Pt(111) on ThO2(110) (fluorite structure) by r²SCAN+rVV10 (remark: this method failed a lab check: a work of adhesion's change between two substrates) → work of separation 1.35 J/m2, work of adhesion Wad (at most 2γ_metal) 1.35 J/m2, contact angle 111 °
cubic Ca(100) on a tetragonal CaHI(001) substrate by r²SCAN+rVV10 (remark: this method failed a lab check: work of separation) → work of separation 0.24 J/m2